First-principles data

According to DFT (r2SCAN), PdAgAuIn [F-43m] has an electronic DOS at the Fermi energy of 0.31 per eV per atom.
At the DFT (r2SCAN) level, InAg₃F₈ [P1, #1] shows a 11 component of the elastic stiffness tensor in Voigt notation of 30.9 GPa, a 12 component of the elastic stiffness tensor in Voigt notation of 25.4 GPa, a 13 component of the elastic stiffness tensor in Voigt notation of 24.8 GPa, a 22 component of the elastic stiffness tensor in Voigt notation of 51.6 GPa, a 23 component of the elastic stiffness tensor in Voigt notation of 33.6 GPa and a 33 component of the elastic stiffness tensor in Voigt notation of 84.2 GPa.